First-principles data

TiN(111), with a full layer of NH in the places of the next N, surface Ti atom (bonded to 6 N; 1.1 Å below the surface's top heavy atom; one of 12 alike) by PBEsol ΔSCF on r²SCAN+rVV10 geometries (remark: its lab check passed, but had no case like this; an idealized termination; its calibration, in a metal, may not carry over) → Fermi-referenced Ti 2p3/2 XPS binding energy calibrated to a single measured peak 454.84 eV